Simulation summary

Calculations on NiS3 [P2_1, no. 4] with PBE yield an energy of formation of -0.19 eV per atom.
Calculations on ZnBeGe2N4 [Amm2] with r2SCANh yield an energy of formation of -0.48 eV per atom.
Calculations on Os3MoTa4 [Im-3m, no. 229] with PBE yield an energy of formation of -0.31 eV per atom.
With r2SCAN, we obtain for Al2ZnSrGe [I4mm, no. 107] an energy of formation of -0.39 eV per atom.
Calculations on KLiBi2Te4 [R-3m] with HSE06 yield an energy of formation of -0.63 eV per atom.
With r2SCAN, we obtain for FeGe3O8H [Pm, no. 6] an energy of formation of -1.67 eV per atom.
With r2SCAN, we obtain for Ba2AgWO6 [C2/m] an energy of formation of -2.36 eV per atom.
Calculations on WOI3 [P42/mnm] with r2SCAN+rVV10 yield an energy of formation of -0.78 eV per atom.
Calculations on Ba(OH)Cl [Pnma] with r2SCAN+rVV10 yield an energy of formation of -2.41 eV per atom. When BaCl2Ba(OH)2 (phase not stated) is measured, the formation enthalpy is -1824.4 kJ/mol (298 K).
Calculations on Pt2Ba2Ge [Fdd2, no. 43] with PBE yield an energy of formation of -0.78 eV per atom.
With r2SCAN, we obtain for K2Fe2O5 [C2/m] an energy of formation of -1.60 eV per atom.
Calculations on Pd2NaH4 [I4_1/a, no. 88] with r2SCAN yield an energy of formation of -0.21 eV per atom.
With PBE0, we obtain for AlTl3F6 [C2/m, no. 12] an energy of formation of -2.62 eV per atom.
Calculations on Zr7Be2Te2 [C2/m] (no spin) with r2SCAN yield an energy of formation of -0.45 eV per atom.
With r2SCAN+D4, we obtain for PSF3 [P2_1/c, no. 14] an energy of formation of -2.12 eV per atom.
Calculations on GaBe2PTe2 [Imm2, no. 44] (treated as non-magnetic) with r2SCAN yield an energy of formation of -0.47 eV per atom.